Simulation summary

- monoclinic ordered W0.25Mo0.75 [P2/m], +1.5% biaxial strain in (001), no Poisson relaxation: SevenNet-l3i5 (machine-learned potential) strain energy 12.88 meV per atom, avg. in-plane stress (+ = tension) 8.275 GPa
- Ba2LaMn2O7 [I4/mmm]: r²SCAN maximum site-projected spin moment 3.360 μB
- 3C-SiC [F-43m], -0.75% uniaxial strain along [110]: r²SCAN direction-averaged hole mass m_h (harmonic mean) 0.460 mₑ; vs observed: unstrained SiC (3C, F-43m): hole mass = 0.45 m_e
- tetragonal yttrium copper cobalt phosphide (YCuCoP2) [I-4m2], -3% uniaxial strain parallel to [001]: CHGNet 0.3.0 (machine-learned potential) cell volume per atom 14.5 Å³ per atom